First-principles data

1. CaPbY4O8 (F-43m): HSE06 isotropic Poisson ratio (VRH) 0.346, polycrystalline longitudinal elastic wave velocity vl 5.712 km s⁻¹, shear sound speed (polycrystalline) 2.774 km s⁻¹, Debye temperature ΘD from the average sound velocity 366.3 K
2. VTaFe4 (F-43m): r2SCAN isotropic Poisson ratio (VRH) 0.247, polycrystalline longitudinal elastic wave velocity vl 5.742 km s⁻¹, shear sound speed (polycrystalline) 3.327 km s⁻¹, Debye temperature ΘD from the average sound velocity 467.9 K
3. LiTiRhSn (F-43m), on the lattice of LiZrRhSn: PBEsol isotropic Poisson ratio (VRH) 0.275, polycrystalline longitudinal elastic wave velocity vl 4.771 km s⁻¹, shear sound speed (polycrystalline) 2.659 km s⁻¹, Debye temperature ΘD from the average sound velocity 347.2 K
4. Sc6Al2O (Fm-3m): PBEsol isotropic Poisson ratio (VRH) 0.241, polycrystalline longitudinal elastic wave velocity vl 6.786 km s⁻¹, shear sound speed (polycrystalline) 3.963 km s⁻¹, Debye temperature ΘD from the average sound velocity 493.7 K
5. Sn4GaS8 (F-43m): HSE06 isotropic Poisson ratio (VRH) 0.408, polycrystalline longitudinal elastic wave velocity vl 3.684 km s⁻¹, shear sound speed (polycrystalline) 1.452 km s⁻¹, Debye temperature ΘD from the average sound velocity 170.7 K
6. ScIn3N4 (P-43m): SG4 isotropic Poisson ratio (VRH) 0.351, polycrystalline longitudinal elastic wave velocity vl 5.728 km s⁻¹, shear sound speed (polycrystalline) 2.744 km s⁻¹, Debye temperature ΘD from the average sound velocity 371.4 K
7. TiMoCo6 (Fm-3m): r2SCAN isotropic Poisson ratio (VRH) 0.257, polycrystalline longitudinal elastic wave velocity vl 7.106 km s⁻¹, shear sound speed (polycrystalline) 4.065 km s⁻¹, Debye temperature ΘD from the average sound velocity 602.1 K
8. SrCa3O4 (Pm-3m): HSE06 isotropic Poisson ratio (VRH) 0.236, polycrystalline longitudinal elastic wave velocity vl 7.467 km s⁻¹, shear sound speed (polycrystalline) 4.391 km s⁻¹, Debye temperature ΘD from the average sound velocity 590.0 K